r²SCAN gives Cl interstitial in low-density amorphous InGaZnO₄ (5.53 g/cm³) (averaged over sites) (remark: a learned potential made the glass; not checked against measurements; a lower hop is often missed; one hop doesn't show how mobile it is) a lowest barrier to a single site-to-site hop of Cl, q = -1 of 0.95 eV.

DD-PBE0 gives an O vacancy occupied by a single H atom in amorphous In-Hf-Zn-O (In:Hf:Zn = 3:1:2) (averaged over sites) (remark: a learned potential made the glass; not checked against measurements) an easiest single-hop barrier for conversion of metal-bound hydrogen to hydroxyl, charge state +1 of 1.40 eV and a lowest single-jump barrier, M–H → M′–H, charge +1 of 1.20 eV.

r²SCAN predicts that O-site F in amorphous In-Zn mixed oxide ([In]:[Zn] = 1:1) (averaged over sites) (remark: a learned potential made the glass; not checked against measurements; a lower hop is often missed; one hop doesn't show how mobile it is; the sites that gave a value needn't be typical) has a lowest barrier to a single site-to-site hop of F, q = +1 of 1.67 eV.

DD-PBE0 gives H_O in a-InWO (In:W = 14:1) (averaged over sites) (remark: a learned potential made the glass; not checked against measurements; only 4 of 12 sites gave a value; in r2SCAN it would probably ionise first at some sites) a lowest single-hop barrier (charge +1, the O about the H rearrange) of 0.48 eV.